Relaxed structures from a DFT study of Co on Ga's site at the threading edge (a-type) dislocation in GaN (P63mc)

They can include metastable forms and reference structures, such as a clean host or a free molecule. Learned potentials proposed many of the starting structures, and made any amorphous part.

The defect in the dipole's cell (CoGa339N340, charge +2, net moment 2 μB), relaxed in r2SCAN:
680
Lattice="27.1075 0 -0.0001 1.6682 27.6389 -0.0003 0 0 10.3674" pbc="T T T"
Ga 19.426 0.185 0
Ga 22.78 0.186 0.003
Ga 26.195 0.346 0.004
Ga 16.031 0.354 -0.001
Ga 2.497 0.525 0.001
Ga 5.895 0.685 0
Ga 9.255 0.698 -0.001
Ga 0.707 3.076 -0.001
Ga 4.124 3.269 0
Ga 7.585 3.453 0
Ga 3.354 8.712 0
Ga 25.686 16.814 0.005
Ga 1.545 17.139 0.005
Ga 4.578 17.328 0.001
Co 24.134 19.431 0.043
Ga 26.969 19.864 0.02
Ga 2.934 20.036 0.003
Ga 6.062 20.145 0
Ga 28.201 22.681 0.008
Ga 4.35 22.828 0.001
Ga 22.747 25.033 0.016
Ga 19.277 25.231 0.003
Ga 26.262 25.257 0.015
Ga 2.554 25.43 0.003
Ga 5.914 25.576 -0.001
Ga 25.055 22.56 0.118
N 24.144 19.507 1.776
N 21.163 8.381 1.944
N 24.303 8.397 1.944
N 18.035 8.457 1.943
N 27.424 8.51 1.945
N 14.945 8.609 1.942
N 3.36 8.727 1.939
N 11.934 8.825 1.931
N 6.186 9.135 1.898
N 9.128 9.207 1.888
N 19.657 11.207 1.935
N 22.72 11.157 1.935
N 25.778 11.236 1.937
N 1.677 11.447 1.938
N 16.628 11.365 1.937
N 13.637 11.57 1.935
N 4.609 11.764 1.927
N 10.704 11.842 1.922
N 7.647 11.927 1.921
N 21.208 13.945 1.925
N 24.235 13.952 1.927
N 18.211 14.118 1.932
N 27.221 14.168 1.934
N 15.227 14.331 1.935
N 3.077 14.451 1.936
N 12.247 14.544 1.932
N 6.113 14.626 1.933
N 9.196 14.655 1.931
N 22.735 16.654 1.902
N 19.776 16.843 1.924
N 25.684 16.863 1.931
N 16.809 17.09 1.936
N 1.532 17.161 1.942
N 4.568 17.341 1.94
N 13.803 17.276 1.936
N 7.654 17.416 1.938
N 10.746 17.393 1.937
N 21.385 19.525 1.903
N 18.472 19.831 1.933
N 27.001 19.86 1.945
N 2.949 20.042 1.942
N 15.434 20.003 1.938
N 6.067 20.145 1.944
N 12.34 20.121 1.942
N 9.209 20.172 1.943
N 20.561 22.452 1.941
N 17.296 22.655 1.947
N 14.065 22.803 1.95
N 19.429 0.154 1.97
N 22.777 0.152 1.971
N 16.032 0.324 1.964
N 26.19 0.308 1.966
N 2.493 0.49 1.964
N 12.637 0.52 1.963
N 5.893 0.665 1.968
N 9.253 0.682 1.968
N 17.805 2.932 1.961
N 21.117 2.874 1.96
N 24.437 2.909 1.962
N 0.707 3.046 1.962
N 14.442 3.088 1.961
N 4.123 3.239 1.968
N 11.036 3.288 1.966
N 7.582 3.45 1.981
N 19.511 5.632 1.954
N 22.764 5.612 1.954
N 16.246 5.728 1.956
N 26.04 5.674 1.957
N 2.261 5.826 1.963
N 12.93 5.899 1.961
N 5.677 6.094 1.976
N 9.515 6.179 1.972
N 24.94 22.444 1.957
N 28.193 22.65 1.959
N 4.352 22.812 1.954
N 7.6 22.892 1.952
N 10.835 22.887 1.951
N 22.748 24.988 1.988
N 19.274 25.201 1.969
N 26.246 25.207 1.974
N 2.549 25.394 1.963
N 15.881 25.406 1.959
N 5.911 25.552 1.961
N 9.231 25.614 1.96
N 12.542 25.561 1.959
Ga 19.452 2.014 2.59
Ga 22.778 2.01 2.591
Ga 26.152 2.145 2.592
Ga 16.09 2.164 2.591
Ga 2.449 2.324 2.595
Ga 12.7 2.358 2.593
Ga 5.881 2.515 2.599
Ga 9.284 2.536 2.598
Ga 21.131 4.718 2.589
Ga 17.858 4.776 2.588
Ga 24.411 4.751 2.59
Ga 0.627 4.877 2.592
Ga 14.549 4.922 2.589
Ga 4.014 5.064 2.6
Ga 11.163 5.12 2.595
Ga 7.563 5.301 2.637
Ga 19.577 7.472 2.588
Ga 22.737 7.45 2.589
Ga 25.898 7.509 2.591
Ga 1.919 7.644 2.593
Ga 16.439 7.566 2.588
Ga 13.349 7.716 2.588
Ga 4.951 7.849 2.594
Ga 10.356 7.917 2.586
Ga 21.174 10.213 2.588
Ga 24.27 10.227 2.589
Ga 18.097 10.293 2.588
Ga 27.343 10.343 2.592
Ga 15.065 10.452 2.588
Ga 3.248 10.565 2.591
Ga 12.075 10.664 2.586
Ga 6.168 10.935 2.594
Ga 9.159 10.991 2.59
Ga 19.661 13.031 2.585
Ga 22.722 12.973 2.587
Ga 25.785 13.057 2.589
Ga 16.654 13.205 2.585
Ga 1.68 13.283 2.589
Ga 13.67 13.415 2.585
Ga 4.642 13.581 2.592
Ga 7.662 13.729 2.591
Ga 10.696 13.655 2.589
Ga 21.201 15.746 2.582
Ga 24.261 15.749 2.587
Ga 18.215 15.946 2.585
Ga 27.253 15.991 2.59
Ga 15.244 16.175 2.585
Ga 3.105 16.278 2.593
Ga 6.132 16.445 2.591
Ga 12.244 16.372 2.587
Ga 9.196 16.475 2.589
Ga 22.766 18.42 2.565
Ga 19.819 18.649 2.584
Ga 25.668 18.676 2.584
Ga 16.885 18.932 2.585
Ga 1.488 18.995 2.596
Ga 13.85 19.111 2.585
Ga 4.54 19.169 2.591
Ga 7.647 19.244 2.588
Ga 10.762 19.222 2.587
Ga 18.806 21.647 2.589
Ga 26.589 21.674 2.577
Ga 15.627 21.831 2.583
Ga 2.764 21.869 2.586
Ga 5.999 21.977 2.587
Ga 9.217 22.004 2.586
Ga 12.425 21.953 2.585
Ga 24.559 24.206 2.59
Ga 20.931 24.269 2.599
Ga 17.511 24.48 2.588
Ga 28.004 24.479 2.586
Ga 4.269 24.645 2.589
Ga 14.17 24.636 2.586
Ga 7.585 24.728 2.588
Ga 10.873 24.724 2.587
Ga 22.771 26.884 2.593
Ga 19.355 27.045 2.591
Ga 26.186 27.043 2.59
Ga 2.495 27.228 2.592
Ga 15.956 27.241 2.59
Ga 5.892 27.392 2.592
Ga 12.581 27.403 2.59
Ga 9.243 27.458 2.591
Ga 7.678 8.415 2.715
Ga 21.746 21.201 2.708
N 21.133 4.734 4.547
N 17.859 4.793 4.547
N 24.413 4.772 4.548
N 14.552 4.944 4.548
N 19.578 7.473 4.536
N 22.738 7.455 4.537
N 25.898 7.513 4.536
N 1.915 7.643 4.533
N 16.443 7.562 4.533
N 13.359 7.707 4.528
N 4.943 7.837 4.525
N 10.377 7.898 4.517
N 7.689 8.138 4.514
N 21.174 10.207 4.53
N 24.276 10.222 4.53
N 18.09 10.28 4.529
N 27.356 10.331 4.531
N 15.057 10.431 4.529
N 3.265 10.547 4.53
N 12.065 10.642 4.525
N 6.189 10.888 4.512
N 9.147 10.949 4.505
N 19.652 13.014 4.522
N 22.726 12.966 4.523
N 25.802 13.044 4.525
N 16.64 13.182 4.526
N 1.701 13.263 4.529
N 13.654 13.389 4.527
N 4.662 13.554 4.524
N 10.681 13.628 4.52
N 7.666 13.704 4.519
N 21.193 15.729 4.509
N 24.275 15.739 4.513
N 18.207 15.925 4.522
N 27.266 15.978 4.526
N 15.234 16.151 4.528
N 3.117 16.258 4.531
N 6.138 16.428 4.528
N 12.233 16.351 4.527
N 9.192 16.457 4.527
N 22.753 18.393 4.463
N 19.829 18.636 4.509
N 25.66 18.677 4.5
N 16.891 18.912 4.53
N 1.482 18.98 4.537
N 13.85 19.096 4.533
N 4.54 19.158 4.536
N 7.646 19.236 4.535
N 10.76 19.212 4.534
N 22.004 21.238 4.544
N 26.617 21.659 4.542
N 15.646 21.83 4.544
N 2.761 21.867 4.548
N 5.996 21.981 4.545
N 9.217 22.008 4.543
N 12.431 21.954 4.543
N 10.875 24.739 4.549
N 19.451 2.037 4.555
N 22.782 2.035 4.556
N 16.089 2.192 4.553
N 26.156 2.18 4.554
N 2.454 2.363 4.558
N 12.698 2.391 4.557
N 5.886 2.546 4.567
N 9.283 2.562 4.567
N 0.628 4.906 4.55
N 4.02 5.102 4.562
N 11.162 5.152 4.559
N 7.579 5.322 4.595
N 18.869 21.64 4.551
N 20.945 24.277 4.57
N 24.558 24.28 4.557
N 17.523 24.494 4.554
N 28.005 24.506 4.557
N 4.268 24.666 4.552
N 7.585 24.745 4.55
N 14.176 24.652 4.55
N 22.772 26.907 4.568
N 19.357 27.071 4.558
N 26.189 27.086 4.557
N 2.498 27.265 4.556
N 15.957 27.269 4.554
N 5.896 27.422 4.557
N 12.581 27.428 4.556
N 9.244 27.481 4.557
Ga 19.425 0.186 5.184
Ga 22.78 0.188 5.186
Ga 26.198 0.349 5.187
Ga 16.03 0.355 5.183
Ga 2.498 0.526 5.185
Ga 12.636 0.549 5.182
Ga 5.896 0.685 5.184
Ga 9.255 0.699 5.183
Ga 21.118 2.894 5.181
Ga 24.44 2.936 5.182
Ga 17.804 2.954 5.179
Ga 0.707 3.078 5.183
Ga 14.444 3.113 5.179
Ga 4.124 3.269 5.183
Ga 11.038 3.315 5.18
Ga 7.585 3.453 5.184
Ga 19.513 5.64 5.177
Ga 22.763 5.622 5.178
Ga 16.252 5.734 5.175
Ga 26.035 5.686 5.178
Ga 2.254 5.835 5.177
Ga 12.94 5.902 5.171
Ga 5.68 6.101 5.176
Ga 9.508 6.188 5.169
Ga 18.037 8.447 5.177
Ga 21.163 8.375 5.178
Ga 24.301 8.391 5.179
Ga 27.42 8.5 5.182
Ga 14.953 8.593 5.178
Ga 3.354 8.712 5.184
Ga 11.948 8.807 5.178
Ga 6.221 9.093 5.173
Ga 9.109 9.165 5.167
Ga 22.72 11.142 5.179
Ga 19.65 11.189 5.178
Ga 25.786 11.219 5.181
Ga 16.621 11.344 5.177
Ga 1.688 11.428 5.181
Ga 13.633 11.55 5.177
Ga 4.63 11.742 5.179
Ga 10.693 11.823 5.177
Ga 7.653 11.912 5.179
Ga 21.197 13.92 5.178
Ga 24.245 13.929 5.181
Ga 18.195 14.094 5.176
Ga 27.242 14.143 5.183
Ga 15.213 14.308 5.176
Ga 3.101 14.43 5.182
Ga 12.234 14.526 5.178
Ga 6.126 14.614 5.181
Ga 9.194 14.644 5.18
Ga 22.725 16.616 5.171
Ga 19.76 16.822 5.176
Ga 25.701 16.829 5.182
Ga 1.555 17.142 5.187
Ga 16.795 17.067 5.177
Ga 4.582 17.329 5.185
Ga 13.792 17.259 5.179
Ga 7.658 17.41 5.182
Ga 10.742 17.383 5.181
Ga 21.378 19.532 5.157
Ga 18.472 19.812 5.181
Ga 27.011 19.854 5.196
Ga 2.956 20.037 5.191
Ga 15.434 19.992 5.18
Ga 6.071 20.146 5.184
Ga 12.34 20.116 5.181
Ga 9.21 20.172 5.181
Ga 20.636 22.439 5.184
Ga 17.319 22.659 5.178
Ga 28.21 22.682 5.195
Ga 4.355 22.83 5.185
Ga 14.071 22.811 5.179
Ga 7.602 22.905 5.182
Ga 10.838 22.897 5.18
Ga 22.748 25.036 5.2
Ga 19.276 25.232 5.187
Ga 26.269 25.27 5.201
Ga 2.556 25.432 5.187
Ga 15.883 25.431 5.182
Ga 5.915 25.577 5.183
Ga 9.234 25.632 5.182
Ga 12.543 25.579 5.181
Ga 24.11 19.358 5.299
Ga 25.101 22.605 5.308
N 16.034 0.321 7.148
N 26.193 0.314 7.149
N 2.494 0.491 7.148
N 12.638 0.519 7.147
N 17.805 2.932 7.144
N 21.117 2.875 7.144
N 24.438 2.91 7.146
N 0.708 3.048 7.146
N 14.443 3.087 7.145
N 19.51 5.633 7.137
N 22.764 5.613 7.138
N 16.246 5.728 7.139
N 26.04 5.675 7.141
N 2.262 5.827 7.147
N 12.93 5.899 7.144
N 21.163 8.381 7.127
N 24.303 8.397 7.128
N 18.035 8.456 7.127
N 27.424 8.511 7.128
N 14.945 8.608 7.126
N 3.36 8.728 7.123
N 11.934 8.824 7.115
N 6.186 9.135 7.082
N 9.128 9.206 7.072
N 19.656 11.205 7.119
N 22.72 11.157 7.119
N 25.778 11.237 7.12
N 1.676 11.449 7.122
N 16.627 11.364 7.121
N 13.636 11.57 7.119
N 4.609 11.764 7.111
N 10.703 11.842 7.105
N 7.647 11.927 7.105
N 21.204 13.941 7.11
N 24.235 13.953 7.11
N 18.208 14.115 7.116
N 27.22 14.172 7.12
N 15.226 14.331 7.119
N 3.077 14.451 7.119
N 12.246 14.544 7.116
N 6.113 14.626 7.117
N 9.195 14.655 7.115
N 22.724 16.645 7.088
N 19.767 16.838 7.109
N 25.681 16.876 7.111
N 16.805 17.09 7.12
N 1.534 17.162 7.125
N 4.569 17.34 7.123
N 13.801 17.277 7.12
N 7.654 17.416 7.122
N 10.746 17.393 7.121
N 21.345 19.508 7.075
N 24.089 19.598 7.111
N 18.459 19.828 7.122
N 27.01 19.865 7.128
N 2.951 20.041 7.132
N 15.429 20.003 7.124
N 6.068 20.145 7.129
N 12.339 20.121 7.126
N 9.209 20.172 7.127
N 20.599 22.433 7.141
N 24.968 22.484 7.131
N 17.309 22.651 7.134
N 28.198 22.653 7.145
N 4.354 22.813 7.138
N 14.068 22.802 7.134
N 7.601 22.892 7.136
N 10.837 22.887 7.135
N 2.551 25.397 7.147
N 15.884 25.404 7.143
N 5.912 25.553 7.144
N 9.232 25.614 7.144
N 12.543 25.56 7.143
N 19.429 0.155 7.153
N 22.778 0.156 7.154
N 5.893 0.665 7.152
N 9.254 0.681 7.152
N 4.123 3.24 7.151
N 11.036 3.288 7.15
N 7.583 3.45 7.164
N 5.678 6.094 7.16
N 9.515 6.178 7.156
N 22.754 24.993 7.172
N 19.28 25.194 7.153
N 26.254 25.224 7.16
Ga 22.763 18.431 7.722
Ga 25.618 18.72 7.734
Ga 19.452 2.014 7.774
Ga 22.778 2.012 7.775
Ga 26.154 2.148 7.777
Ga 16.091 2.162 7.774
Ga 2.45 2.325 7.779
Ga 12.7 2.357 7.777
Ga 5.881 2.515 7.783
Ga 9.285 2.536 7.781
Ga 21.131 4.718 7.772
Ga 17.858 4.776 7.772
Ga 24.411 4.752 7.773
Ga 0.627 4.878 7.776
Ga 14.549 4.921 7.772
Ga 4.015 5.065 7.784
Ga 11.163 5.12 7.779
Ga 7.564 5.301 7.821
Ga 19.577 7.472 7.772
Ga 22.737 7.451 7.773
Ga 25.898 7.509 7.774
Ga 1.919 7.644 7.777
Ga 16.439 7.565 7.772
Ga 13.349 7.716 7.772
Ga 4.951 7.849 7.778
Ga 10.356 7.917 7.769
Ga 21.174 10.213 7.771
Ga 24.27 10.228 7.773
Ga 18.096 10.292 7.772
Ga 27.343 10.344 7.775
Ga 15.064 10.451 7.771
Ga 3.247 10.566 7.775
Ga 12.075 10.663 7.77
Ga 6.168 10.935 7.777
Ga 9.159 10.991 7.774
Ga 19.659 13.028 7.769
Ga 22.722 12.975 7.768
Ga 25.785 13.059 7.771
Ga 16.652 13.203 7.769
Ga 1.678 13.286 7.772
Ga 13.669 13.415 7.769
Ga 4.641 13.582 7.775
Ga 7.662 13.729 7.775
Ga 10.695 13.654 7.773
Ga 21.197 15.744 7.764
Ga 24.262 15.756 7.761
Ga 18.21 15.943 7.767
Ga 27.244 16.002 7.769
Ga 15.242 16.174 7.768
Ga 3.104 16.279 7.775
Ga 6.132 16.445 7.775
Ga 12.243 16.372 7.771
Ga 9.196 16.474 7.773
Ga 19.811 18.646 7.77
Ga 16.879 18.931 7.77
Ga 1.479 18.996 7.775
Ga 13.848 19.111 7.77
Ga 4.54 19.169 7.775
Ga 7.647 19.244 7.773
Ga 10.761 19.222 7.771
Ga 18.831 21.64 7.769
Ga 26.586 21.674 7.755
Ga 15.634 21.831 7.766
Ga 2.765 21.869 7.77
Ga 6 21.977 7.771
Ga 9.218 22.004 7.77
Ga 12.427 21.953 7.768
Ga 24.568 24.22 7.778
Ga 20.942 24.259 7.783
Ga 17.516 24.476 7.772
Ga 28.005 24.482 7.769
Ga 4.269 24.645 7.772
Ga 14.172 24.635 7.77
Ga 7.585 24.728 7.772
Ga 10.874 24.724 7.771
Ga 22.772 26.887 7.777
Ga 19.358 27.041 7.774
Ga 26.19 27.052 7.777
Ga 2.496 27.23 7.776
Ga 15.958 27.239 7.774
Ga 5.893 27.393 7.776
Ga 12.582 27.402 7.774
Ga 9.243 27.458 7.775
Ga 7.678 8.415 7.898
Ga 21.842 21.165 7.857
N 22.815 18.395 9.648
N 19.451 2.036 9.739
N 22.782 2.034 9.74
N 16.089 2.192 9.736
N 26.156 2.178 9.738
N 2.454 2.363 9.742
N 12.698 2.39 9.74
N 21.133 4.733 9.731
N 17.859 4.793 9.73
N 24.413 4.771 9.732
N 0.627 4.905 9.734
N 14.552 4.944 9.732
N 4.02 5.102 9.745
N 11.163 5.152 9.743
N 19.578 7.473 9.719
N 22.738 7.455 9.72
N 25.898 7.513 9.72
N 1.916 7.642 9.716
N 16.444 7.563 9.717
N 13.36 7.707 9.712
N 4.943 7.837 9.709
N 10.377 7.898 9.7
N 7.688 8.138 9.698
N 21.173 10.206 9.713
N 24.276 10.221 9.714
N 18.091 10.281 9.713
N 27.356 10.33 9.714
N 15.057 10.432 9.713
N 3.265 10.547 9.714
N 12.065 10.642 9.709
N 6.188 10.889 9.695
N 9.147 10.949 9.689
N 19.655 13.018 9.707
N 22.725 12.963 9.706
N 25.803 13.04 9.708
N 16.643 13.184 9.71
N 1.7 13.264 9.712
N 13.655 13.39 9.711
N 4.661 13.555 9.707
N 10.682 13.628 9.704
N 7.665 13.704 9.702
N 21.206 15.737 9.694
N 24.277 15.725 9.692
N 18.216 15.93 9.706
N 27.257 15.981 9.709
N 15.239 16.152 9.712
N 3.111 16.26 9.714
N 6.135 16.429 9.712
N 12.235 16.351 9.711
N 9.192 16.458 9.711
N 19.885 18.642 9.703
N 25.598 18.653 9.686
N 16.913 18.911 9.716
N 1.436 18.977 9.723
N 13.858 19.096 9.718
N 4.522 19.157 9.721
N 7.64 19.236 9.719
N 10.761 19.212 9.718
N 22.041 21.251 9.717
N 18.879 21.639 9.731
N 26.607 21.66 9.726
N 15.65 21.828 9.727
N 2.754 21.865 9.732
N 5.993 21.979 9.728
N 9.217 22.007 9.726
N 12.432 21.954 9.726
N 17.525 24.492 9.738
N 28.002 24.505 9.741
N 4.266 24.664 9.736
N 7.585 24.744 9.734
N 10.875 24.738 9.733
N 14.176 24.651 9.734
N 19.358 27.071 9.741
N 26.187 27.08 9.744
N 2.497 27.263 9.74
N 15.958 27.268 9.738
N 5.896 27.421 9.741
N 12.581 27.427 9.74
N 9.244 27.481 9.741
N 5.886 2.545 9.751
N 9.283 2.562 9.751
N 7.579 5.322 9.778
N 20.947 24.278 9.753
N 24.553 24.263 9.75
N 22.772 26.905 9.752
Ga 21.44 19.554 10.349
Ga 20.644 22.434 10.346
Ga 12.637 0.548 10.366
Ga 21.118 2.894 10.364
Ga 24.439 2.935 10.365
Ga 17.804 2.954 10.363
Ga 14.445 3.113 10.363
Ga 11.038 3.315 10.364
Ga 19.513 5.639 10.361
Ga 22.763 5.622 10.362
Ga 16.253 5.735 10.358
Ga 26.035 5.685 10.362
Ga 2.254 5.835 10.361
Ga 12.94 5.902 10.355
Ga 5.68 6.101 10.359
Ga 9.508 6.188 10.353
Ga 18.037 8.447 10.361
Ga 21.162 8.375 10.362
Ga 24.301 8.39 10.363
Ga 27.42 8.499 10.365
Ga 14.954 8.593 10.361
Ga 11.949 8.808 10.362
Ga 6.221 9.093 10.357
Ga 9.109 9.166 10.35
Ga 22.719 11.14 10.363
Ga 19.652 11.191 10.362
Ga 25.786 11.216 10.365
Ga 16.622 11.345 10.361
Ga 1.688 11.428 10.364
Ga 13.633 11.55 10.361
Ga 4.63 11.743 10.363
Ga 10.693 11.823 10.361
Ga 7.653 11.913 10.363
Ga 21.202 13.923 10.361
Ga 24.245 13.92 10.364
Ga 18.198 14.096 10.36
Ga 27.24 14.142 10.364
Ga 15.214 14.308 10.36
Ga 3.099 14.431 10.366
Ga 12.234 14.526 10.362
Ga 6.125 14.614 10.365
Ga 9.194 14.645 10.364
Ga 22.746 16.617 10.354
Ga 19.772 16.823 10.361
Ga 16.801 17.066 10.362
Ga 13.795 17.259 10.363
Ga 7.656 17.41 10.366
Ga 10.742 17.383 10.365
Ga 18.499 19.813 10.36
Ga 15.446 19.99 10.363
Ga 12.344 20.116 10.364
Ga 9.208 20.171 10.365
Ga 17.324 22.657 10.357
Ga 14.074 22.81 10.362
Ga 7.601 22.903 10.365
Ga 10.839 22.896 10.364
Ga 15.884 25.43 10.366
Ga 9.233 25.631 10.366
Ga 12.543 25.578 10.365
